First-principles data

rhombohedral Zr3Pd2Zn7 [R-3m] by r2SCAN → smallest zinc–zinc separation d_min 2.54 angstrom, d_NN(Pd–Zn) 2.58 angstrom, d_NN(Zr–Pd) 2.98 angstrom, d_NN(Zr–Zn) 3.01 angstrom
triclinic VO(SeO3)·H2O [P-1] by r2SCAN+U+rVV10 → d_NN(H–O) 0.97 angstrom, d_NN(V–O) 1.60 angstrom, d_NN(Se–O) 1.67 angstrom
orthorhombic CoSn2O5 [Cmcm] by r2SCAN+U → d_NN(Co–O) 1.97 angstrom, d_NN(Sn–O) 2.00 angstrom
monoclinic K4In2Si8O21 [P21/c] by r2SCAN → d_NN(Si–O) 1.58 angstrom, d_NN(In–O) 2.06 angstrom, d_NN(K–O) 2.68 angstrom
Sr2Au3Zn4In [P-4m2] by r2SCAN → d_NN(Au–Zn) 2.58 angstrom, d_NN(Zn–In) 2.70 angstrom, d_NN(Sr–Zn) 3.36 angstrom
monoclinic Ba2AlSbAs [P21/m] by r2SCAN+rVV10 → d_NN(Al–As) 2.35 angstrom, d_NN(Al–Sb) 2.71 angstrom, d_NN(Ba–As) 3.11 angstrom
tetragonal K5AuO2Se [P4/mmm] by r2SCAN+rVV10 → d_NN(Au–O) 2.00 angstrom, d_NN(K–O) 2.54 angstrom, d_NN(K–Se) 3.46 angstrom
tetragonal BaLa2PtTe5 [P4/mbm] by r2SCAN+rVV10 → d_NN(Pt–Te) 2.59 angstrom, d_NN(La–Te) 3.20 angstrom, d_NN(Ba–Te) 3.81 angstrom